First-principles data

At the DFT (PBEsol) level, the (112) surface plane of Ca₂Au₃Ga₂ (Cmcm, #63) shows a surface energy of 0.79 J/m².
According to DFT (r2SCAN), the (110) surface plane of Mo₄N₃ (I4/mmm, #139) (remark: perhaps lowered by a distortion) has a surface energy of 1.43 J/m².
According to r2SCAN+rVV10, the (101) surface plane of SbAsS₃ (Pnma, #62) has a surface energy of 0.25 J/m².
At the r2SCAN+rVV10 level, the (201̄) surface plane of CsAs₂Te₄ (P1̄, #2) (remark: perhaps lowered by a distortion) shows a surface energy of 0.25 J/m².
According to DFT (r2SCAN), the (145̄0) surface plane of Sr₆YSc(BO₃)₆ (R3̄, #148) has a surface energy of 1.14 J/m².
At the DFT (r2SCAN) level, the (312) surface plane of K₂HgGeTe₄ (I4̄2m, #121) shows a surface energy of 0.27 J/m².
At the DFT (r2SCAN) level, the (101) surface plane of ordered CuGaTe₁.₅S₀.₅ (C2, #5) shows a surface energy of 0.39 J/m².
According to DFT (r2SCAN), the (001) surface plane of CuV₂Te₄ (Pm, #6) has a surface energy of 0.35 J/m².
According to DFT (r2SCAN), the (100) surface plane of Na₃HgF₇ (Cm, #8) has a surface energy of 0.19 J/m².
At the DFT (r2SCAN) level, the (210) surface plane of LiBeAs (F4̄3m, #216) shows a surface energy of 0.74 J/m².
At the DFT (r2SCAN) level, the (100) surface plane of MnPd₁₂Bi₃ (Im3̄m, #229) shows a surface energy of 1.35 J/m².
At the r2SCAN+rVV10 level, the (100) surface plane of Ag₂GaTe₃ (Cc, #9) shows a surface energy of 0.46 J/m².
According to DFT (r2SCAN), the (211) surface plane of NaSr₃ (Pm3̄m, #221) has a surface energy of 0.37 J/m².
According to DFT (PBEsol), the (101̄1) surface plane of V₈Sn (R3̄, #148) has a surface energy of 2.34 J/m².
According to DFT (r2SCAN), the (110) surface plane of brownmillerite-type Sr₂MnGaO₅ (remark: may be polar) has a surface energy of 1.30 J/m².
At the DFT (r2SCAN) level, the (001) surface plane of K₃TbF₆ (P2₁/c, #14) shows a surface energy of 0.36 J/m².